r2SCAN gives Ni5MnGe [P4/mmm] a CIELAB lightness of 83, a CIELAB a* of -2, a yellowness (b*) of 3 and a colour coordinate C* (CIELAB) of 4.
r2SCAN predicts that NaInAsO4F [C2/c] has a ∂E_g/∂p of 63.7 meV/GPa, a calculated ∂E_g/∂(ln V) of -4.34 eV, a calculated derivative of the smallest direct gap with respect to ln V of -4.34 eV and a hydrostatic bulk modulus of 68.1 GPa.
HSE06 gives Co4Ge5 [P-4c2] a largest sphere-integrated Co moment magnitude of 1.61 Bohr magnetons.
r2SCAN gives Au2Ag3Ca2 [C2/m] a CIELAB lightness of 83, a CIELAB a* of 0.00, a yellowness (b*) of 3 and a colour coordinate C* (CIELAB) of 3.
r²SCAN+rVV10 shifted to the HSE06 gap gives NpHI6 [C2/m] a principal refractive index at 589 nm (40° from a) of 2.11, a RI at 589 nm (29° from the c axis) of 2.12 and a refractive index at 589 nm for light polarized at 30° to b of 2.36.
r2SCAN gives TiTa2Nb2 [C2/m] an occupation n_3d per Ti atom of 2.8, a barycentre of the filled part of the Ti 3d band referenced to the Fermi energy of -1.22 eV, an occupation n_5d per Ta atom of 4.0, a barycentre of the filled part of the Ta 5d band referenced to the Fermi energy of -1.74 eV, an occupation n_4d per Nb atom of 4.4 and a barycentre of the filled part of the Nb 4d band referenced to the Fermi energy of -1.60 eV.
r2SCAN predicts that Na6P4O10·4H2O [P-1] has a r²SCAN bandgap excluding SOC of 4.07 eV.
r2SCAN gives RuMn5Nb6 [Immm] a g(E_F) of 0.32 per eV per atom.
r2SCAN predicts that RuTa [Pmma] has an average interband dielectric loss factor ε″ over the 800–2500 nm band of 38.
r2SCAN predicts that marcasite-type copper diselenide has an absorption cross section per particle volume (C_abs/V) for a small sphere immersed in water, 400 to 700 nm of 19 μm²/μm³ and an absorption cross section per particle volume (C_abs/V) for a small sphere immersed in water, 700 to 1350 nm of 16 μm²/μm³.
r2SCAN predicts that Li2AgAl2 [R-3m] has an average Bader volume per Li atom of 3.5 Å³, an average Bader volume per Ag atom of 32.5 Å³ and an average Bader volume per Al atom of 18.2 Å³.
r²SCAN+rVV10 predicts that BiSn5Sb4 [I4/mmm] has an interband ε_2 at 3 eV of 4.7 and an interband ε_2 at 5 eV of 2.0.
r²SCAN+U gives AlCoMg30O32 [P4/mmm] a ∂E_g/∂p of 45.6 meV/GPa, a calculated ∂E_g/∂(ln V) of -7.66 eV and a hydrostatic bulk modulus of 168 GPa.
r2SCAN gives Al2VNb [P4/mmm] a slope of ln(magnetic moment) vs. ln(volume) of 2.79 and a hydrostatic bulk modulus of 143 GPa.
r²SCAN+rVV10 predicts that Ag2CeTl2Se4 [C2/m] has a conduction-band effective mass along b of 18 mₑ.
r²SCAN+rVV10 predicts that SnIn2TlBr5 [Cmc2_1] has an average Bader volume per Tl atom of 34.6 Å³, an average Bader volume per In atom of 32.6 Å³, an average Bader volume per Sn atom of 23.6 Å³ and an average Bader volume per Br atom of 38.8 Å³.